Simulation summary

| compound | space group | method | remark | ΔE_f [eV/atom] |
|---|---|---|---|---|
| Cr1 Hf2 Rh1 | P4/mmm | r2SCAN+rVV10 | doubtful: it includes the strain energy of another functional's geometry | -0.44 |
| As2 Be1 K3 Rb1 | R3m | DFT (r2SCAN) | - | -0.55 |